Q: What does RPBE ΔSCF on r2SCAN+rVV10 geometries give for a Mo atom (bonded to 6 C, and to Pd of the surface) of intact adsorbed Mo(CO)6 on pristine Pd(111) (at a coverage of 0.95/nm²) (remark: not checked against measurements; at best metastable, as a reacted form is lower; less sure for a transition metal in a compound)?
A: The core-level Mo 3d5/2 binding-energy shift (relative to Mo bonded to 6 C in gaseous hexacarbonylmolybdenum, after adding the adsorbate-free surface's work function) is -1.80 eV.

Task: estimate the HSE06 ΔSCF on r2SCAN+rVV10 geometries result for a Mo atom (bonded to 6 C) of intact adsorbed Mo(CO)6 on clean MgO(100) (at a coverage of 0.71/nm²) (remark: not checked against measurements; a bond of the surface opens; less sure for a transition metal in a compound).
Answer: core-level Mo 3d5/2 binding-energy shift (relative to Mo bonded to 6 C in gaseous hexacarbonylmolybdenum) -2.11 eV

Task: estimate the r2SCAN ΔSCF on r2SCAN+rVV10 geometries result for a Mo atom (in ClMoO2; bonded to 2 O and Cl, and to N and Ta of the surface) of the adsorbed product of the step MoO2Cl2 → MoO2Cl* + Cl* on distorted, bare (100) slab of cubic TaN (at a coverage of 0.65/nm²) (remark: not checked against measurements; the thin slab distorts; the surface is metastable, as it has a lower form; the program warned about the relaxation's electronic state; the slab is probably too thin, so it may be 0.4 eV off; the product may have lower forms; less sure for a transition metal in a compound).
Answer: core-level Mo 3d5/2 binding-energy shift (relative to Mo bonded to 2 O and 2 Cl in gaseous MoO2Cl2, after adding the adsorbate-free surface's work function) -7.77 eV, initial-state part of the Mo 3d5/2 shift (relative to Mo bonded to 2 O and 2 Cl in gaseous MoO2Cl2, after adding the adsorbate-free surface's work function) -3.72 eV and final-state (screening) part of the Mo 3d5/2 shift (relative to Mo bonded to 2 O and 2 Cl in gaseous MoO2Cl2, after adding the adsorbate-free surface's work function) -4.05 eV

Q: What does PBEsol ΔSCF on r2SCAN+rVV10 geometries give for a Mo atom (bonded to 2 O and 2 Cl, and to O and F of the surface) of intact adsorbed MoO2Cl2 on fluorinated wurtzite ZnO(10-10) with 11.9 F per nm² (at a coverage of 0.75/nm²) (remark: not checked against measurements; the surface is metastable, as it has a lower form; partly dissociated, with a bond stretched by over 18%; at best metastable, as a reacted form is lower; a bond of the surface opens; less sure, as electrons probably drifted into a level that the hole pulls down; functionals disagree widely; less sure for a transition metal in a compound)?
A: The core-level Mo 3d5/2 binding-energy shift (relative to Mo bonded to 2 O and 2 Cl in gaseous MoO2Cl2) is -0.65 eV.

Q: What does HSE06 ΔSCF on r2SCAN+rVV10 geometries give for a Mo atom (bonded to 6 C) of intact adsorbed Mo(CO)6 on hydroxylated m-HfO2(-111) with 2.3 terminal OH, 2.3 bridging OH and 2.3 H2O per nm² (at a coverage of 0.76/nm²) (remark: not checked against measurements; less sure for a transition metal in a compound)?
A: The core-level Mo 3d5/2 binding-energy shift (relative to Mo bonded to 6 C in gaseous hexacarbonylmolybdenum) is -0.43 eV.

Task: estimate the PBEsol ΔSCF on r2SCAN+rVV10 geometries result for a Mo atom (bonded to 6 C) of intact adsorbed Mo(CO)6 on pristine Pt(111) (at a coverage of 0.94/nm²) (remark: not checked against measurements; at best metastable, as a reacted form is lower; less sure for a transition metal in a compound).
Answer: core-level Mo 3d5/2 binding-energy shift (relative to Mo bonded to 6 C in gaseous hexacarbonylmolybdenum, after adding the adsorbate-free surface's work function) -1.14 eV